Computed values

Crystal	System	Theory	Remark	Energy relative to AcB CbA stacking [meV per unit cell]	Interlayer spacing between the facing atomic planes [Å]
a bilayer of BiTeBr (Te-Bi-Br from the bottom) on BiTeBr (Br-Bi-Te from the bottom) in AcB AcB stacking	sites lettered from the bottom, anions in capitals	optB86b-vdW	not checked against measurements; sensitive to the choice of valence shells	-20.66	3.043